Simulation summary

According to HSE06 (partly with r²SCAN force constants) + T-matrix and Boltzmann transport, an iron-for-gallium substitution (Fe_Ga) in β-gallium(III) oxide (C2/m) (octahedral Ga site, charge +2, 3 unpaired electrons, no free-carrier scattering, 1e20 defects/cm³, averaged over directions) (remark: the same calculation in r2SCAN missed its lab check on dopants that give free carriers; the defect's scattering is probably a little low; leaves out scattering by the defect's spin or reorientation; the change in the bonds probably reaches beyond the atoms calculated) has a κ_lat at room temperature with boundary scattering (L = 20 nm) of 5.08 W m⁻¹ K⁻¹, a κ_lat at room temperature with boundary scattering (L = 100 nm) of 7.96 W m⁻¹ K⁻¹ and a κ_lat at room temperature with boundary scattering (L = 1000 nm) of 11.9 W m⁻¹ K⁻¹. At the HSE06 (partly with r²SCAN force constants) + T-matrix and Boltzmann transport level, a niobium-for-germanium substitution (Nb_Ge) in zincblende Ge0.5Si0.5 (ordered cell, 1 × 10²⁰ defects per cm³, each with charge -1 and 2 unpaired electrons, no phonon scattering by free carriers) (remark: the same calculation in r2SCAN missed its lab check on dopants that give free carriers; leaves out scattering by the defect's spin or reorientation; from a small supercell, whose images affect the defect strongly; the real, disordered material conducts heat much less well) shows a κ_lat at room temperature with boundary scattering (L = 20 nm) of 7.65 W m⁻¹ K⁻¹, a κ_lat at room temperature with boundary scattering (L = 100 nm) of 15.4 W m⁻¹ K⁻¹ and a κ_lat at room temperature with boundary scattering (L = 1000 nm) of 27.9 W m⁻¹ K⁻¹. At the r²SCAN + T-matrix and Boltzmann transport level, a tungsten-for-zinc substitution (W_Zn) in ZnInGaO4 (indium gallium zinc oxide) (R3m) (ordered cell, q = +4, no phonon-electron scattering, n_def = 1e20 cm⁻³, isotropic average) (remark: this method missed its lab check on dopants that give free carriers; the real, disordered material conducts heat much less well) shows a phonon thermal conductivity at room temperature with the defect's mass mismatch but unchanged force constants of 19.3 W m⁻¹ K⁻¹. According to r²SCAN + T-matrix and Boltzmann transport, a carbon-for-hafnium substitution (C_Hf) in monoclinic hafnia (P21/c) (charge state -4, off-site C (interstitial–vacancy-like), free-carrier scattering neglected, defect concentration 1×10²⁰ cm⁻³, directionally averaged) (remark: this method missed its lab check on dopants that give free carriers; the defect's scattering is probably a little low; the host's anharmonic force constants fit less well than usual) has a κ_lat at room temperature with boundary scattering (L = 20 nm) of 4.02 W m⁻¹ K⁻¹, a κ_lat at room temperature with boundary scattering (L = 100 nm) of 5.56 W m⁻¹ K⁻¹ and a κ_lat at room temperature with boundary scattering (L = 1000 nm) of 7.44 W m⁻¹ K⁻¹. According to r²SCAN + T-matrix and Boltzmann transport, a cadmium-for-zinc substitution (Cd_Zn) in ZnTe (zinc telluride) (neutral defects at 1e20 cm⁻³) (remark: this method missed its lab check; a lower structure may have been missed; this charge state may not be the stable one) has a phonon thermal conductivity at room temperature with the defect's mass mismatch but unchanged force constants of 16.8 W m⁻¹ K⁻¹ and a κL (300 K, defect IFC perturbation only) of 16.5 W m⁻¹ K⁻¹. At the HSE06 (partly with r²SCAN force constants) + T-matrix and Boltzmann transport level, a boron-for-antimony substitution (B_Sb) in AlSb (aluminum antimonide) (defect charge -2, concentration 1e20 cm⁻³, carrier-phonon scattering not included) (remark: the same calculation in r2SCAN missed its lab check on dopants that give free carriers) shows a phonon thermal conductivity at room temperature with the defect's mass mismatch but unchanged force constants of 33.8 W m⁻¹ K⁻¹. According to PBEsol (partly with r²SCAN force constants) + T-matrix and Boltzmann transport, H on P's site in zinc-blende GaP (F-43m) (neutral, H relaxed off the site, like an interstitial beside a vacancy, 1e20 defects/cm³) (remark: the same calculation in r2SCAN missed its lab check) has a κ_lat at room temperature with boundary scattering (L = 20 nm) of 5.40 W m⁻¹ K⁻¹, a κ_lat at room temperature with boundary scattering (L = 100 nm) of 9.81 W m⁻¹ K⁻¹ and a κ_lat at room temperature with boundary scattering (L = 1000 nm) of 17.1 W m⁻¹ K⁻¹. According to r²SCAN + T-matrix and Boltzmann transport, a scandium-for-aluminum substitution (Sc_Al) in AlN (aluminum nitride) (neutral defect, directionally averaged) (remark: this method missed its lab check) has a κ_lat(300 K) at a defect concentration of 1×10¹⁷ cm⁻³ of 344 W m⁻¹ K⁻¹, a phonon thermal conductivity at room temperature and a defect density of 1 × 10¹⁸ cm⁻³ of 340 W m⁻¹ K⁻¹, a lattice thermal conductivity κl (300 K, 1e19 defects/cm³) of 307 W m⁻¹ K⁻¹, a lattice thermal conductivity at room temperature for a defect concentration of 1 × 10²⁰ cm⁻³ of 201 W m⁻¹ K⁻¹ and a phonon thermal conductivity at room temperature and a defect density of 1 × 10²¹ cm⁻³ of 84.2 W m⁻¹ K⁻¹. At the PBEsol (partly with r²SCAN force constants) + T-matrix and Boltzmann transport level, a phosphorus-for-boron substitution (P_B) in c-boron arsenide (neutral defects at 1e20 cm⁻³) (remark: the same calculation in r2SCAN missed its lab check; rough, as its electronic state depends on the k-points; the force constants are rough) shows a κ_lat at room temperature with boundary scattering (L = 20 nm) of 16.9 W m⁻¹ K⁻¹, a κ_lat at room temperature with boundary scattering (L = 100 nm) of 39.2 W m⁻¹ K⁻¹ and a κ_lat at room temperature with boundary scattering (L = 1000 nm) of 63.0 W m⁻¹ K⁻¹. At the PBEsol (partly with r²SCAN force constants) + T-matrix and Boltzmann transport level, a boron interstitial defect (B_i) in β-silicon nitride (charge state +1, free-carrier scattering neglected, defect concentration 1 × 10²⁰ cm⁻³, directionally averaged) (remark: the same calculation in r2SCAN missed its lab check on dopants that give free carriers; the defect's scattering is probably a little low; this method makes the pure crystal's conductivity far too high) shows a κ_lat at room temperature with boundary scattering (L = 20 nm) of 17.4 W m⁻¹ K⁻¹, a κ_lat at room temperature with boundary scattering (L = 100 nm) of 33.9 W m⁻¹ K⁻¹ and a κ_lat at room temperature with boundary scattering (L = 1000 nm) of 58.0 W m⁻¹ K⁻¹. According to r²SCAN + T-matrix and Boltzmann transport, Cl on O's site in bixbyite In2O3 (Ia-3) (charge +1, no free-carrier scattering, 1e20 defects/cm³) (remark: this method missed its lab check on dopants that give free carriers; the defect's scattering is probably a little low) has a κL (300 K, defect IFC perturbation only) of 12.2 W m⁻¹ K⁻¹. At the HSE06 (partly with r²SCAN force constants) + T-matrix and Boltzmann transport level, Ir on Ga's site in wurtzite GaN (P63mc) (charge +2, no free-carrier scattering, averaged over directions) (remark: the same calculation in r2SCAN missed its lab check on dopants that give free carriers; the defect's scattering is probably a little low; from a small supercell, whose images affect the defect strongly) shows a κ_lat(300 K) at a defect concentration of 1×10¹⁷ cm⁻³ of 237 W m⁻¹ K⁻¹, a phonon thermal conductivity at room temperature and a defect density of 1 × 10¹⁸ cm⁻³ of 227 W m⁻¹ K⁻¹, a lattice thermal conductivity κl (300 K, 1e19 defects/cm³) of 179 W m⁻¹ K⁻¹, a lattice thermal conductivity at room temperature for a defect concentration of 1 × 10²⁰ cm⁻³ of 87.1 W m⁻¹ K⁻¹ and a phonon thermal conductivity at room temperature and a defect density of 1 × 10²¹ cm⁻³ of 29.9 W m⁻¹ K⁻¹. According to r²SCAN + T-matrix and Boltzmann transport, a platinum-for-aluminum substitution (Pt_Al) in corundum (aluminum oxide) (charge state +1, free-carrier scattering neglected, defect concentration 1 × 10²⁰ cm⁻³, directionally averaged) (remark: this method missed its lab check on dopants that give free carriers; the defect's scattering is probably a little low) has a κ_lat at room temperature with boundary scattering (L = 20 nm) of 10.6 W m⁻¹ K⁻¹, a κ_lat at room temperature with boundary scattering (L = 100 nm) of 15.5 W m⁻¹ K⁻¹ and a κ_lat at room temperature with boundary scattering (L = 1000 nm) of 21.3 W m⁻¹ K⁻¹. According to r²SCAN + T-matrix and Boltzmann transport, an oxygen-for-arsenic substitution (O_As) in AlAs (aluminum arsenide) (q = +1, O relaxed off-site, no electron–phonon scattering) (remark: this method missed its lab check on dopants that give free carriers; the defect's scattering is probably a little low) has a κ_lat(300 K) at a defect concentration of 1×10¹⁷ cm⁻³ of 100 W m⁻¹ K⁻¹, a phonon thermal conductivity at room temperature and a defect density of 1 × 10¹⁸ cm⁻³ of 96.6 W m⁻¹ K⁻¹, a lattice thermal conductivity κl (300 K, 1e19 defects/cm³) of 74.4 W m⁻¹ K⁻¹, a lattice thermal conductivity at room temperature for a defect concentration of 1 × 10²⁰ cm⁻³ of 32.8 W m⁻¹ K⁻¹ and a phonon thermal conductivity at room temperature and a defect density of 1 × 10²¹ cm⁻³ of 11.5 W m⁻¹ K⁻¹. At the r²SCAN + T-matrix and Boltzmann transport level, a tantalum-for-indium substitution (Ta_In) in InP (indium(III) phosphide) (neutral defect with 2 unpaired electrons, concentration 1 × 10²⁰ cm⁻³) (remark: this method missed its lab check; leaves out scattering by the defect's spin or reorientation) shows a phonon thermal conductivity at room temperature with the defect's mass mismatch but unchanged force constants of 34.4 W m⁻¹ K⁻¹ and a κL (300 K, defect IFC perturbation only) of 41.9 W m⁻¹ K⁻¹. According to r²SCAN + T-matrix and Boltzmann transport, Ca on In's site in zinc-blende InAs (F-43m) (charge -1, no free-carrier scattering, 1e20 defects/cm³) (remark: this method missed its lab check on dopants that give free carriers; the defect's scattering is probably a little low; the host's gap nearly or wholly closes in this functional) has a κ_lat at room temperature with boundary scattering (L = 20 nm) of 2.62 W m⁻¹ K⁻¹, a κ_lat at room temperature with boundary scattering (L = 100 nm) of 4.73 W m⁻¹ K⁻¹ and a κ_lat at room temperature with boundary scattering (L = 1000 nm) of 7.62 W m⁻¹ K⁻¹. At the r²SCAN + T-matrix and Boltzmann transport level, K on C's site in 3C-SiC (F-43m) (charge +3, no free-carrier scattering, 1e20 defects/cm³) (remark: this method missed its lab check on dopants that give free carriers; the defect's scattering is probably a little low; may not be converged in the phonon mesh) shows a κL (300 K, defect IFC perturbation only) of 212 W m⁻¹ K⁻¹. According to HSE06 (partly with r²SCAN force constants) + T-matrix and Boltzmann transport, N on O's site in rutile SnO2 (P42/mnm) (charge -1, no free-carrier scattering, 1e20 defects/cm³, averaged over directions) (remark: the same calculation in r2SCAN missed its lab check on dopants that give free carriers; the defect's scattering is probably a little low) has a κ_lat at room temperature with boundary scattering (L = 20 nm) of 11.8 W m⁻¹ K⁻¹, a κ_lat at room temperature with boundary scattering (L = 100 nm) of 22.6 W m⁻¹ K⁻¹ and a κ_lat at room temperature with boundary scattering (L = 1000 nm) of 36.0 W m⁻¹ K⁻¹. At the r²SCAN + T-matrix and Boltzmann transport level, a sodium-for-zinc substitution (Na_Zn) in ZnO (zinc(II) oxide) (charge state -1, free-carrier scattering neglected, defect concentration 1 × 10²⁰ cm⁻³, directionally averaged) (remark: this method missed its lab check on dopants that give free carriers; the defect's scattering is probably a little low) shows a κL (300 K, defect IFC perturbation only) of 38.6 W m⁻¹ K⁻¹. At the HSE06 (partly with r²SCAN force constants) + T-matrix and Boltzmann transport level, a gallium-for-beryllium substitution (Ga_Be) in wurtzite beryllia (charge state +1, free-carrier scattering neglected, defect concentration 1 × 10²⁰ cm⁻³, directionally averaged) (remark: the same calculation in r2SCAN missed its lab check on dopants that give free carriers; the defect's scattering is probably a little low) shows a κ_lat at room temperature with boundary scattering (L = 20 nm) of 46.2 W m⁻¹ K⁻¹, a κ_lat at room temperature with boundary scattering (L = 100 nm) of 100 W m⁻¹ K⁻¹ and a κ_lat at room temperature with boundary scattering (L = 1000 nm) of 151 W m⁻¹ K⁻¹. At the HSE06 (partly with r²SCAN force constants) + T-matrix and Boltzmann transport level, fluorine at a substitutional site (F_Si) in Si (silicon) (q = +1, F relaxed off-site, no electron–phonon scattering) (remark: the same calculation in r2SCAN missed its lab check on dopants that give free carriers; rough, as it's largely extrapolated to long waves; from a small supercell, whose images affect the defect strongly; rough, as an atom is too loosely held to be harmonic; rough, as it relaxed to another structure than r2SCAN's; that move may be an artifact of one k-point; rough, as its distortion may be an artifact of one k-point) shows a phonon thermal conductivity at room temperature and a defect density of 1 × 10²¹ cm⁻³ of 6.92 W m⁻¹ K⁻¹. According to r²SCAN + T-matrix and Boltzmann transport, an antimony-for-boron substitution (Sb_B) in BN (boron nitride) (F-43m) (defect charge +2, concentration 1e20 cm⁻³, carrier-phonon scattering not included) (remark: this method missed its lab check on dopants that give free carriers) has a phonon thermal conductivity at room temperature with the defect's mass mismatch but unchanged force constants of 328 W m⁻¹ K⁻¹. According to PBEsol (partly with r²SCAN force constants) + T-matrix and Boltzmann transport, a barium-for-magnesium substitution (Ba_Mg) in MgO (magnesia) (charge state q = 0) (remark: the same calculation in r2SCAN missed its lab check) has a κ_lat(300 K) at a defect concentration of 1×10¹⁷ cm⁻³ of 54.2 W m⁻¹ K⁻¹, a phonon thermal conductivity at room temperature and a defect density of 1 × 10¹⁸ cm⁻³ of 53.7 W m⁻¹ K⁻¹, a lattice thermal conductivity κl (300 K, 1e19 defects/cm³) of 49.8 W m⁻¹ K⁻¹, a lattice thermal conductivity at room temperature for a defect concentration of 1 × 10²⁰ cm⁻³ of 34.0 W m⁻¹ K⁻¹ and a phonon thermal conductivity at room temperature and a defect density of 1 × 10²¹ cm⁻³ of 12.8 W m⁻¹ K⁻¹. At the PBEsol (partly with r²SCAN force constants) + T-matrix and Boltzmann transport level, a titanium-for-boron substitution (Ti_B) in zincblende boron phosphide (q = +1, Ti relaxed off-site, no electron–phonon scattering, defect density 1e20 cm⁻³) (remark: the same calculation in r2SCAN missed its lab check on dopants that give free carriers; from a small supercell, whose images affect the defect strongly) shows a κ_lat at room temperature with boundary scattering (L = 20 nm) of 23.5 W m⁻¹ K⁻¹, a κ_lat at room temperature with boundary scattering (L = 100 nm) of 46.7 W m⁻¹ K⁻¹ and a κ_lat at room temperature with boundary scattering (L = 1000 nm) of 77.5 W m⁻¹ K⁻¹.